{"compound": "Mg2ZnGa3", "space_group": "Cm", "method": "r²SCAN", "bulk modulus [GPa]": 62}
{"compound": "hexagonal Sr6PtSb2 (strontium platinum antimonide)", "space_group": "P-62m, no. 189", "method": "r2SCAN+rVV10", "log moment slope with log volume": 0.65, "hydrostatic bulk modulus [GPa]": 34.7}
{"compound": "orthorhombic intermetallic Ca2Pt4Ga3", "space_group": "Cmce, no. 64", "method": "r²SCAN", "interband ε2 (0.5 eV)": 86, "interband ε2 (0.75 eV)": 65, "interband ε2 (1 eV)": 51, "interband ε2 (1.25 eV)": 32, "interband ε2 (1.5 eV)": 24, "interband ε2 (2 eV)": 15}
{"compound": "BaCd2Sb2", "space_group": "P-3m1", "method": "HSE06", "theoretical band gap [eV]": 0.53}